We ran r²SCAN on Pt5Al [Cmmm] and found that its calculated bandgap energy is 0.00 eV.